First-principles data

With RPBE//rev-vdW-DF2, we obtain for HCOOH adsorbed on the Ru(0001) surface with 1.3 preadsorbed Cp ligands per nm² (1.59 nm² cell) (remark: the same calculation in rev-vdW-DF2 missed its lab check on clean surfaces; the clean surface's cell may differ in width) a ΔE_ads relative to the clean surface (positive = weaker adsorption) of 0.11 eV.
With RPBE//rev-vdW-DF2, we obtain for Al(CH3)3 on CH3-precovered Rh(211) (7.5 CH3/nm²) (1.07 nm² cell) (remark: the same calculation in rev-vdW-DF2 missed its lab check on clean surfaces; an adsorbed state may be short-lived; it may split as it lands; it binds differently on the clean surface) a ΔE_ads relative to the clean surface (positive = weaker adsorption) of 1.00 eV.
With r²SCAN+rVV10//rev-vdW-DF2, we obtain for Mo(PhEt)2 adsorbed on Mo(321) precovered with 7.8 O per nm² (1.67 nm² cell, PhEt: ethylbenzene) (remark: the same calculation in rev-vdW-DF2 missed its lab check on clean surfaces; a pose with a barely broken bond is lower; an adsorbate's ring lies on the surface, and has nearly left its metal; an adsorbed state may be short-lived; it binds differently on the clean surface) a ΔE_ads relative to the clean surface (positive = weaker adsorption) of 3.32 eV.